Compound & System & Theory & Remark & Thermodynamically stable charge state for all Fermi levels in the Si0.5Ge0.5 gap [e] \\
\hline
Si dangling bond (backed by one Ge, one O and one Si) with P in place of the Si near the interface of SiO2 on Si0.5Ge0.5(001) strained to Si & 0.7 Å deep in Si0.5Ge0.5, measured from interface 2 & HSE & one site in one model; shallow levels aren't counted & 0.00 \\